monoclinic LiH3O2 (C2/m), (001) plane strained biaxially by -0.75%
functional: rev-vdW-DF2
remark: doubtful
hole effective mass (harmonic mean over directions): 3.330 mₑ

Sc2GaF9 (P-3m1), -3.6% uniaxial strain along [0001], other dimensions held
functional: BEEF-vdW
remark: doubtful
hole effective mass (harmonic mean over directions): 3.228 mₑ

triclinic C7H9NO2S (P1), external pressure of 1 GPa
functional: HSE06+D3
remark: doubtful
hole effective mass (harmonic mean over directions): 2.462 mₑ

wurtzite MgO (P63mc)
functional: r2SCAN
hole effective mass (harmonic mean over directions): 1.096 mₑ

tetragonal SnBeLi2Se4 (I-4), external pressure of 1.5 GPa
functional: SG4
hole effective mass (harmonic mean over directions): 0.517 mₑ

monoclinic BaSiP2O8 (C2/m)
functional: BEEF-vdW
hole effective mass (harmonic mean over directions): 2.051 mₑ

wurtzite MgTe (P63mc), -3% uniaxial strain along [11-20]
functional: MS0
hole effective mass (harmonic mean over directions): 0.565 mₑ
total energy per atom referenced to zero strain: 4.012 meV/atom
uniaxial tensile stress (negative in compression): -1.266 GPa

monoclinic HfCa3Sr3O8 (C2/m), +2% [001] uniaxial strain, lateral dimensions fixed
functional: r2SCAN
remark: doubtful
hole effective mass (harmonic mean over directions): 1.237 mₑ

monoclinic In4Au4TeSe7 (Pm)
functional: PBEsol
hole effective mass (harmonic mean over directions): 0.442 mₑ

tetragonal TaYN2O (P4mm), external pressure of 2.5 GPa
functional: r2SCAN
hole effective mass (harmonic mean over directions): 0.471 mₑ

monoclinic BiAgSiSe4 (C2), ordered, space group C2
functional: vdW-DF2
hole effective mass (harmonic mean over directions): 0.785 mₑ

Na2YSbTe4 (P2/m)
functional: vdW-DF-C09
hole effective mass (harmonic mean over directions): 0.292 mₑ

orthorhombic Na2Ge4O9 (Pca2_1)
functional: WC
hole effective mass (harmonic mean over directions): 2.332 mₑ

IrSbSe (P21/c)
functional: PBEsol
remark: doubtful: the gap is so narrow that the bands may be inverted
hole effective mass (harmonic mean over directions): 0.318 mₑ

monoclinic CdLi2GeS3Se (Cm)
functional: HSEsol
remark: doubtful
hole effective mass (harmonic mean over directions): 0.636 mₑ

C4H5BrClN3 (P-1), +4.5% biaxial strain in the (001) plane, other dimensions held
functional: r2SCAN+rVV10
remark: doubtful
hole effective mass (harmonic mean over directions): 2.336 mₑ

Sr2CaB2Se6 (C2/m), on the lattice of Ba2CaB2Se6
functional: LDA
hole effective mass (harmonic mean over directions): 0.585 mₑ

monoclinic GeO2 (C2/m), -0.5% [001] uniaxial strain
functional: PBEsol
remark: doubtful
hole effective mass (harmonic mean over directions): 3.639 mₑ

CsKZn2As2 (P-3m1)
functional: r2SCAN
hole effective mass (harmonic mean over directions): 0.139 mₑ
Voigt–Reuss–Hill shear modulus: 24.86 GPa
Hill-averaged Young's modulus: 60.39 GPa
elastic constant C11: 99.40 GPa
elastic constant C12: 27.41 GPa

monoclinic AlSc2YN4 (C2/m), (010) plane strained biaxially by -1%
functional: SCAN
hole effective mass (harmonic mean over directions): 0.420 mₑ

tetragonal Zn2CdMg2O5 (I-4m2)
functional: LMBJ
hole effective mass (harmonic mean over directions): 2.484 mₑ

tetragonal GaLiSe2 (I-42d)
functional: PBEsol
hole effective mass (harmonic mean over directions): 0.429 mₑ

monoclinic CdPbF4 (C2/m), using the PbCuF4 cell parameters
functional: r2SCAN
hole effective mass (harmonic mean over directions): 3.840 mₑ
Voigt–Reuss–Hill shear modulus: 19.31 GPa
Hill-averaged Young's modulus: 52.54 GPa
Poisson's ratio (Voigt–Reuss–Hill average): 0.360
longitudinal sound velocity v_l (polycrystalline): 3.502 km/s

Li6Sr4TaNbN8 (C2)
functional: PBEsol
hole effective mass (harmonic mean over directions): 1.791 mₑ
median photon energy hν for optical transitions: 5.729 eV

cubic Xe (Fm-3m)
functional: LDA
hole effective mass (harmonic mean over directions): 1.943 mₑ

triclinic C9H5N (P-1)
functional: rVV10
hole effective mass (harmonic mean over directions): 2.875 mₑ

Na2SrBe2F8 (R-3m)
functional: r2SCAN
remark: doubtful
hole effective mass (harmonic mean over directions): 4.140 mₑ

rhombohedral Al3GaY3P7 (R3m)
functional: r2SCAN
remark: doubtful
hole effective mass (harmonic mean over directions): 0.529 mₑ

triclinic C16H12N2O8PtS4 (P-1), external pressure of 4 GPa
functional: LDA
remark: doubtful
hole effective mass (harmonic mean over directions): 6.982 mₑ

rhombohedral InZnSbTe (R3m)
functional: r2SCAN
hole effective mass (harmonic mean over directions): 0.114 mₑ

monoclinic CuScSSe (C2/m)
functional: r2SCAN
hole effective mass (harmonic mean over directions): 0.370 mₑ

orthorhombic ordered Sn0.25Si0.75O2 (Immm)
functional: PBEsol
hole effective mass (harmonic mean over directions): 1.315 mₑ